Simulation summary

HSE03 gives Rh-site Lu in A15 Cr₃Rh (25% Lu doping) a DOS within ~0.4 eV of EF of 0.929 states/eV per atom.
r2SCAN meta-GGA predicts that Ta-site Zr in TaV₂ Laves phase in Fd3̄m, no. 227 (1-in-8 replacement) has a DOS within ~0.4 eV of EF of 1.404 states/eV per atom.
DFT-LDA predicts that monoclinic Ag₂CuSn in Pm, no. 6 (remark: doubtful) has a DOS within ~0.4 eV of EF of 0.254 states/eV per atom.
DFT (PBEsol) gives Ta-site Zr (4-fold site) in orthorhombic Ta₅B₂Ge in Fmmm, no. 69 (1-in-20 replacement) a DOS within ~0.4 eV of EF of 0.389 states/eV per atom.
mBEEF predicts that a neutral Au vacancy in cubic AuAg₇ in Fm3̄m, no. 225 (32-atom simulation cell) (remark: doubtful) has a DOS within ~0.4 eV of EF of 0.253 states/eV per atom.
mBEEF gives Se-site Ge (site 2 of 4) in 4Hc-TaSe₂ in P6₃mc, no. 186 (4.17% Ge doping) a DOS within ~0.4 eV of EF of 0.641 states/eV per atom.
DFT (PBEsol) gives monoclinic Fe₂Ir₄Pt₃ in C2/m, no. 12 (remark: not the ground state) a DOS within ~0.4 eV of EF of 1.101 states/eV per atom, a near-EF spin polarization of 3.80 % and a maximum site-projected spin moment of 2.685 μB.
GAM gives a neutral Si antisite on the Cu site (site 4 of 4) in orthorhombic Cu₆InSi in Pmm2, no. 25 (32-atom simulation cell) a DOS within ~0.4 eV of EF of 0.255 states/eV per atom.
r2SCAN meta-GGA gives a neutral Cu antisite on the Hf site (8-fold site) in tetragonal Hf₅Cu₃ in P4/mmm, no. 123 (32-atom simulation cell) a DOS within ~0.4 eV of EF of 0.688 states/eV per atom.
DFT-LDA gives monoclinic Cu₄PbGeS₄Se₂ in Cm, no. 8 a DOS within ~0.4 eV of EF of 0.331 states/eV per atom.
DFT (PBEsol) gives Si-site Mn (next to 1 Ge and 3 Si) in trigonal SnSiGe₂ in P3m1, no. 156 (1-in-8 replacement) (remark: doubtful) a DOS within ~0.4 eV of EF of 0.239 states/eV per atom.
HSEsol predicts that a neutral Hf vacancy (next to 6 C) in orthorhombic Hf₂Ta₂C₃N in Pmmm, no. 47 (32-atom simulation cell) has a DOS within ~0.4 eV of EF of 0.163 states/eV per atom.
HSE06 hybrid DFT gives a neutral Pd-on-Hf antisite in Hf3PdNiAuAl3 in P3 (27-atom cell) a DOS within ~0.4 eV of EF of 0.434 states/eV per atom.
r²SCAN+rVV10 gives Ag-site Li in cubic LaYAgZn in F4̄3m, no. 216 (1-in-8 replacement) a DOS within ~0.4 eV of EF of 0.896 states/eV per atom.
DFT (PBEsol) predicts that trigonal Mg₆RhAg₂ in P3̄m1, no. 164 has a DOS within ~0.4 eV of EF of 0.356 states/eV per atom.
r²SCAN-L gives a neutral Si vacancy (6-fold site) in Hf2ZrNi4Si4 in C2/m (33-atom cell) (remark: doubtful: a label or description may not fit the structure that was computed) a DOS within ~0.4 eV of EF of 0.447 states/eV per atom.